DFT results

| Formula | Space group | Case | Functional | Remark | Result |
|---|---|---|---|---|---|
| clean (110)-oriented GaAs surface | - | surface Ga atom (bonded to 2 As, and to 2 F of the adsorbate; 0.5 Å below the adsorbate-free surface's top heavy atom) beside reacted ClF3 (split into Cl (on As), F (on As) and 2 × F (on Ga)), adsorbate coverage of 0.74 per nm² | HSE06 ΔSCF on r2SCAN+rVV10 geometries | its lab check passed, but had no case like this; other products may be lower | gallium 2p3/2 core-electron binding energy shift (ΔCEBE) from the same level in the substrate 0.46 eV |
| corundum (aluminum oxide) | - | H_{i}-Mg_{Al} pair, μ_tot(q = 0) = 0 μB, μ_tot(q = -1) = 1 μB, q = 0 in a metastable atomic configuration | HISS | one charge is never the lowest (negative U); such values missed their lab check | Franck-Condon photoionization energy for electron release from charge -1 7.02 eV; vertical transition energy for radiative hole capture, initial charge state -1 2.43 eV |
| V_O defect in the interface region of a-La2O3 on a-HfO2 | - | within a-HfO2, 3.2 Å beyond interface 2, first shell of 3 Hf | TASK | one site in one model; not converged with the cell's size; a lower structure may be missing; the same calculation in HSE06 missed its lab check | effective U for charge state +1 0.24 eV |
| reaction iPr-dad* + O* → CH3CH(CH3)NCHCHNC(CH3)CH3* + OH* on Ni(111) | - | iPr-dad: 1,4-diisopropyl-1,4-diazabutadiene | RPBE//rev-vdW-DF2 | - | activation energy Ea (reference: reactants adsorbed separately) 1.06 eV |
| CH2CH2I adsorbed on Mo(110) precovered with 10.7 CO per nm² | - | 1.12 nm² cell | rev-vdW-DF2 | this method missed its lab check on clean surfaces | formation energy taking CH4(g), HI(g) and H2(g) as reference states 2.12 eV |
| the reaction CH3CH2CHC* → CH3CHCHC* + H* on Ir(100) | - | - | r2SCAN+rVV10//rev-vdW-DF2 | not checked against measurements | ΔE of reaction with adsorbates at infinite separation -0.50 eV |
| cobalt disilicide | Fm-3m | (111) cleavage with O replacing Si atoms at the fracture plane, fluorite-type structure, 2.05 O per nm² (1 per 4 primitive surface cells), charge-neutral cell, cleaved between atomic planes 1.53 Å apart, Si-terminated on both sides, O on the relaxed surface after cleavage | r²SCAN | r2SCAN probably overstates the clean faces' magnetism | Bader charge on O -1.34 e; shortest oxygen-silicon distance 1.716 Å; signed perpendicular distance Δz of O above the outermost atom of the host -0.28 Å |
| titanium diboride | P6/mmm | one excess Cu atom, in a B site, the original B pushed off it | r²SCAN | - | Bader charge on Cu -0.62 e; atomic magnetic moment of copper 0 Bohr magnetons; relaxation volume ΔV_rel 17.7 Å^3; shortest copper-boron distance 1.89 Å; shortest copper-titanium distance 2.41 Å |
| amorphous indium gallium oxide with an atomic In:Ga ratio of 1:5 | - | O atom (bonded to 2 In and 2 Ga; 3.66 Å from the defect) at an O vacancy with one H 2.2 Å away (charge -1; as H on metal; the missing O was bonded to 3 Ga; the metals nearest to the vacant site are Ga at 1.5 Å, Ga at 1.6 Å, Ga at 2.2 Å, In at 3.2 Å and Ga at 3.4 Å) | HSE06 on r2SCAN geometries | such values missed their lab check; a learned potential made the glass; metals trap two of the electrons, and in HSE06 such forms are almost never as stable as charge +1 | C_Q (e²qQ/h) of ¹⁷O -2.19 MHz |
| gaseous RhO(hfac)(CO)2 | - | hfac: hexafluoroacetylacetonate | ωB97X-D3(BJ) | a species has a lower, rearranged form | molecular dipole moment 1.47 D |
| CH3 on (0001)-oriented ruthenium with a preadsorbed MeCp density of 1.9 × 10¹⁴ cm⁻² | - | slab area 1.59 × 10⁻¹⁴ cm² per cell | rev-vdW-DF2 | - | shortest C–Ru bond length between adsorbate and surface 2.27 Å; r_max(C–H), adsorbate-internal bonds 1.12 Å |
| α-quartz germania | - | S_{O} defect, μ_tot(q = +2) = 0 μB, μ_tot(q = +1) = 1 μB, q = +1 in a metastable atomic configuration | HISS | it has rearranged away from the named sites; the same atoms are lower as another defect; this method missed its lab check | (2+/1+) charge transition level above the VBM 3.73 eV; (2+/1+) charge transition level below the CBM 3.18 eV |